Computed values

1T-TaS2 in P-3m1, O substituting for S, 12.5% O by rVV10 → DOS near EF (about ±0.4 eV) 0.493 states/eV per atom
Br6CrCs2Li in P-3m1, trigonal by PBEsol+DMFT → highest long-lived on-site d-electron moment in the paramagnetic (PM) phase 3.163 μB, instantaneous d-shell moment (maximum over sites) 3.332 μB
Ti5MoZn4 in P4/mmm, (110) surface, 8.9 Å film by HISS → WF 4.44 eV
Ga5As4Sb in I-4, (100) surface, 18.2 Å film by HSE06 hybrid DFT → calculated band gap 1.57 eV
TiNb2Ru4Al in R-3m, neutral Ru vacancy (next to 3 Al, 4 Nb and 1 Ti), 32-atom cell by DFT (PBEsol) → DOS near EF (about ±0.4 eV) 0.399 states/eV per atom
AlGaO4Zn in Imma, orthorhombic by evGW0@r2SCAN → calculated band gap 5.90 eV
CaMgSn6 in P4/mmm, tetragonal, Ta at the Ca position (Ta_Ca), substitution level 1/4 by r2SCAN meta-GGA → unit-cell parameter a 4.731 Å, c-axis length 9.227 Å, avg. dopant–NN distance (12 neighbors) 3.162 Å, per-atom volume change ΔV/V0 -1.071 %
As2OS2 in P1, triclinic by rVV10 (remark: without LO-TO splitting) → highest Γ-point phonon frequency 659 cm^-1
damiaoite (In2Pt), Mn at the Pt position (Mn_Pt), substitution level 1/8 by DFT (PBEsol) → DOS near EF (about ±0.4 eV) 0.432 states/eV per atom, spin polarization near EF -8.60 %, total magnetic moment per cell 3.014 μB, maximum spin magnetic moment on a single atom 3.118 μB
La2O5Te2Zr2 in I4/mmm, tetragonal by DFT (PBEsol) → CBM effective mass 0.73 m_e
I2PdSe6 in P-1, triclinic, two-dimensional structure, number of layers: 4 by HSE06+D3 → average nearest-neighbor distance 2.412 Å, distance between the outermost atomic planes 24.30 Å, average interlayer spacing 6.721 Å
F2ORe, two-dimensional structure by r2SCAN meta-GGA → WF 7.20 eV
IrRuY4 in C2/c, monoclinic, neutral Y vacancy (V_Y) (4-fold site), pure-element reservoirs, 24-atom supercell by HSE06 hybrid DFT (remark: doubtful: it includes the strain energy of another functional's geometry) → formation energy E_f 2.27 eV
GaHRbSb in P3m1, trigonal by DFT (PBEsol) → CBM effective mass 0.06 m_e
ilmenite-type zinc metagermanate in R-3, rhombohedral by DD-PBE0 → calculated band gap 4.77 eV
Cu3Pt3Ti2(10-10) surface in R32, rhombohedral, 10.1-Å-thick slab by HSE12s → calculated band gap 0.00 eV
Nb3Sb2Te5 in I-43m, cubic, Pb at the Sb position (Pb_Sb), substitution level 1/8 by HSE06 hybrid DFT (remark: doubtful: it includes the strain energy of another functional's geometry) → substitutional energy 1.30 eV
MgCo2B2 in I4/mmm, (100) surface, 6.9 Å film by r2SCAN meta-GGA → average nearest-neighbor distance 2.043 Å, film thickness (nucleus to nucleus) 5.177 Å, minimum interatomic distance 1.748 Å
C4TaWZr2 in P2/m, monoclinic, Mo at the Ta position (Mo_Ta), substitution level 1/4 by mBEEF → DOS near EF (about ±0.4 eV) 0.295 states/eV per atom
pyrite-type N2Sn(001) surface, 5.1-Å-thick slab by PET-MAD-S 1.6 (machine-learned potential) → surface formation energy 1.41 J m⁻²
Cl8CrLi5 in Cmmm, orthorhombic by SOGGA11-X → calculated largest energy gap near the Fermi level 6.359 eV, calculated E_LUMO − E_HOMO 6.359 eV, maximum spin magnetic moment on a single atom 2.988 μB
Bi3PS3(010) surface in P21/m, monoclinic, 8.1-Å-thick slab by PBEsol+D3(BJ) (remark: doubtful: it includes the strain energy of another functional's geometry) → surface formation energy 0.67 J m⁻²
Bi2Sb2S3Se3, P substituting for Sb (6-fold site) in a sheet, 1 in 12 by HSE06 hybrid DFT (remark: doubtful) → valence band maximum below the vacuum level 5.87 eV
CSi4(11-20) surface in R-3m, rhombohedral, 7.0-Å-thick slab by HSE06 hybrid DFT (remark: doubtful) → DOS near EF (about ±0.2 eV) 0.232 states/eV per atom